DFT results

Calculations on rhenium(VI) oxytetrafluoride (C2/c) with r2SCAN+rVV10 yield a sizes of spin moments (with spin-orbit coupling, Re) of 0.33 μB.
Calculations on K2InTiI6 (P1) with r2SCAN+U+rVV10 yield a sizes of spin moments (with spin-orbit coupling, Ti) of 0.99 μB.
With r2SCAN, we obtain for La2CoIr (Amm2) a sizes of spin moments (with spin-orbit coupling, Co) of 1.59 μB.
With r2SCAN, we obtain for Ni3Ir8 (C2/m) a sizes of spin moments (with spin-orbit coupling, Ni) of 0.56 μB, a sizes of spin moments (with spin-orbit coupling, Ir) of 0.13 μB and a net spin moment (with spin-orbit coupling) of 2.57 μB per formula unit.
Calculations on Li2PuN2 (P-3m1) with r2SCAN yield a sizes of spin moments (with spin-orbit coupling, Pu) of 3.54 μB and a net spin moment (with spin-orbit coupling) of 3.85 μB per formula unit.
Calculations on Ce3Au6Sn5 (Pmmn) with r2SCAN yield a sizes of spin moments (with spin-orbit coupling, Ce) of 1.01 μB and a net spin moment (with spin-orbit coupling) of 1.14 μB per formula unit.
With r2SCAN, we obtain for Cd2PtPuO6 (C2/m) a sizes of spin moments (with spin-orbit coupling, Pu) of 1.90 μB.
Calculations on AmPt6B2 (P6/mmm) with r2SCAN yield a sizes of spin moments (with spin-orbit coupling, Am) of 5.94 μB.